DFT results

When Si diffusion along the Σ11 symmetric tilt grain boundary of fcc Ir with boundary plane (113) and tilt axis [1-10] is calculated with r2SCAN (remark: this method missed its lab check), the Em of the substitutional Si–Ir vacancy pair along [1-10] is 1.50 eV and the Em of the substitutional Si–Ir vacancy pair along [33-2] is 2.02 eV.